Within one-shot HSE06 on r²SCAN+rVV10 orbitals and geometries, a free-standing HfO2 slab (parent phase: monoclinic P21/c, orientation: (-111), cation layers: 6) (magnesium doping in the innermost layers, 1 Mg in place of Hf plus 1 O vacancy per 44 Å², bare surfaces) (remark: not checked against measurements) is found to have a solution energy (taking up rock-salt MgO and giving off monoclinic HfO2) of 1.939 eV per Mg.